First-principles data

Crystal	Space group	Theory	HSE06 mean altermagnetic band splitting [eV]
Li2CoF6	P42/mnm	a test of r2SCAN's magnetic order (no splitting calculated)	0.000